With DFT (LDA), we obtain for monoclinic AlSc4SiNO8 in P21/c a computed smallest direct gap of 3.554 eV. With DFT-r2SCAN, we obtain for monoclinic CuLi2SbS4 in Pc (+1% (001) biaxial strain) a computed smallest direct gap of 1.212 eV. Calculations on triclinic ordered Ga0.375Al0.625As in P1 with mBJ yield a computed smallest direct gap of 2.159 eV. Calculations on tetragonal C6H8FNSe2 in P41 with HSEsol yield a computed smallest direct gap of 3.825 eV.